Sn2Hf6As (space group P-62m, no. 189)
functional: PET-OMat-S (machine-learned potential)
elastic tensor component C44: 67.18 GPa
Poisson's ratio from the Hill-averaged bulk and shear moduli: 0.311
aggregate compressional wave velocity VP: 3.912 km/s
polycrystalline transverse sound velocity: 2.050 km/s
θD^el: 246.2 K

KNa2P (space group R3m)
functional: PET-MAD-S 1.6 (machine-learned potential)
elastic tensor component C44: 4.76 GPa
Poisson's ratio from the Hill-averaged bulk and shear moduli: 0.239
aggregate compressional wave velocity VP: 4.356 km/s
polycrystalline transverse sound velocity: 2.549 km/s
θD^el: 268.6 K

Bi5Cu4U2 (space group I4/mmm, no. 139)
functional: PET-OMat-S (machine-learned potential)
remark: not the ground state
elastic tensor component C44: 19.70 GPa
Poisson's ratio from the Hill-averaged bulk and shear moduli: 0.342
aggregate compressional wave velocity VP: 2.858 km/s
polycrystalline transverse sound velocity: 1.401 km/s
θD^el: 163.5 K

AgCo4 (space group I4/m)
functional: PET-OMat-S (machine-learned potential)
elastic tensor component C44: 94.89 GPa
Poisson's ratio from the Hill-averaged bulk and shear moduli: 0.334
aggregate compressional wave velocity VP: 5.068 km/s
polycrystalline transverse sound velocity: 2.528 km/s
θD^el: 366.2 K

GaAgLa2 (space group Fm-3m, no. 225)
functional: SG4
elastic tensor component C44: 28.30 GPa
Poisson's ratio from the Hill-averaged bulk and shear moduli: 0.366
aggregate compressional wave velocity VP: 3.291 km/s
polycrystalline transverse sound velocity: 1.514 km/s
θD^el: 171.0 K

ZnMn3La2Si4 (space group P-4m2, no. 115)
functional: SevenNet-l3i5 (machine-learned potential)
elastic tensor component C44: 50.88 GPa
Poisson's ratio from the Hill-averaged bulk and shear moduli: 0.282
aggregate compressional wave velocity VP: 5.114 km/s
polycrystalline transverse sound velocity: 2.817 km/s
θD^el: 358.9 K

titanium nitride (space group P-6m2, no. 187), cell parameters taken from MoN
functional: SevenNet-l3i5 (machine-learned potential)
elastic tensor component C44: 67.31 GPa
Poisson's ratio from the Hill-averaged bulk and shear moduli: 0.245
aggregate compressional wave velocity VP: 9.031 km/s
polycrystalline transverse sound velocity: 5.251 km/s
θD^el: 797.5 K
experimental value: unstrained TiN (Fm-3m): Poisson's ratio = 0.25, longitudinal speed of sound = 9.4 km/s (Brillouin scattering), transverse speed of sound = 5.72 km/s (Brillouin scattering), Debye temperature = 650 K

BiNiBaO6 (space group P312, no. 149)
functional: SevenNet-0 (machine-learned potential)
elastic tensor component C44: 30.94 GPa
Poisson's ratio from the Hill-averaged bulk and shear moduli: 0.339
aggregate compressional wave velocity VP: 4.492 km/s
polycrystalline transverse sound velocity: 2.218 km/s
θD^el: 295.0 K

Ta2Co3Ag2 (space group R3m)
functional: MACE-MPA-0 (machine-learned potential)
elastic tensor component C44: 29.20 GPa
Poisson's ratio from the Hill-averaged bulk and shear moduli: 0.416
aggregate compressional wave velocity VP: 3.607 km/s
polycrystalline transverse sound velocity: 1.367 km/s
θD^el: 186.6 K

AlGa4BP6 (space group P3m1, no. 156)
functional: GFN1-xTB (tight binding)
elastic tensor component C44: 36.69 GPa
Poisson's ratio from the Hill-averaged bulk and shear moduli: 0.286
Vickers hardness (empirical model): 5.854 GPa
aggregate compressional wave velocity VP: 6.194 km/s
polycrystalline transverse sound velocity: 3.388 km/s
θD^el: 410.4 K

Pb2Au2LaCa (space group P-3m1, no. 164)
functional: MACE-MPA-0 (machine-learned potential)
elastic tensor component C44: 22.99 GPa
Poisson's ratio from the Hill-averaged bulk and shear moduli: 0.298
aggregate compressional wave velocity VP: 2.804 km/s
polycrystalline transverse sound velocity: 1.505 km/s
θD^el: 168.4 K

Ag3Ir2Sc3 (space group P-62m, no. 189)
functional: SevenNet-l3i5 (machine-learned potential)
elastic tensor component C44: 31.50 GPa
Poisson's ratio from the Hill-averaged bulk and shear moduli: 0.363
aggregate compressional wave velocity VP: 4.123 km/s
polycrystalline transverse sound velocity: 1.914 km/s
θD^el: 240.7 K